TiTa2Si2C5 (P3m1) by PBEsol -> density of states within about 0.2 eV of the Fermi energy 0.347 states/eV per atom, modulus of rigidity (Hill average) 84.80 GPa, VRH Young's modulus 223.7 GPa, C11 357.1 GPa, C12 120.5 GPa, C13 127.6 GPa
Sr2ZnSi (Amm2) by PBEsol -> Poisson's ratio (Voigt–Reuss–Hill average) 0.235, aggregate compressional wave velocity V_P 4.084 km s⁻¹, polycrystalline transverse sound velocity 2.404 km s⁻¹, Θ_D (elastic) 259.3 K
Al3BN4 (P-43m), -0.5% isotropic strain within the (110) plane by r2SCAN -> softest optical mode frequency at q = 0 (negative if unstable) 349.7 1/cm, mean high-frequency relative permittivity 4.478, directionally averaged long-wavelength refractive index 2.116
lutetium pyrogermanate (C2/m), lattice fixed to that of Lu2Si2O7 by HSE06 -> theoretical direct band gap 5.995 eV
BeZnTe2 (P-4m2), uniaxially strained by +0.8% along [110] by r2SCAN -> average Poisson strain -0.240 %
Ba2V3O9 (P2_1), -0.5% isotropic strain within the (001) plane by BEEF-vdW -> highest spin moment of any atom 0.936 Bohr magnetons
Au6AgPd (Cmmm), lattice fixed to that of Au6LiAg by MS-B86bl -> density of states within about 0.2 eV of the Fermi energy 0.326 states/eV per atom
Ru2SiP (P4/mmm) by PBEsol -> volume 12.4 Å³ per atom
Cd6Se2Te3S (C2) by rev-vdW-DF2 -> heat of formation -0.45 eV per atom
Rb2TeF4Br2 (I4/mmm) by PBEsol (remark: without LO-TO splitting) -> highest phonon wavenumber at q = 0 (without LO–TO splitting) 472 1/cm
NbRh2Zn (I4/mmm) by PBEsol -> incompressibility 232 GPa
Mg3ZnTi2O8 (R-3m) by PBEsol -> incompressibility 165 GPa
ordered Hf0.5Ti0.5Se2 (P2_1) by PBEsol -> volume 21.2 Å³ per atom
LaHTeSe (Pm) by MACE-MPA-0 (machine-learned potential) -> heat of formation -1.10 eV per atom
Ag2CuAl (P2/m) by BEEF-vdW -> density of states within about 0.2 eV of the Fermi energy 0.294 states/eV per atom, average v_F 9.687 10⁵ m/s
VMoPd (P4/nmm) by PET-OMAD-S (machine-learned potential) -> modulus of rigidity (Hill average) 70.01 GPa, VRH Young's modulus 189.6 GPa, C11 301.5 GPa, C12 195.7 GPa, C13 173.6 GPa, C33 269.6 GPa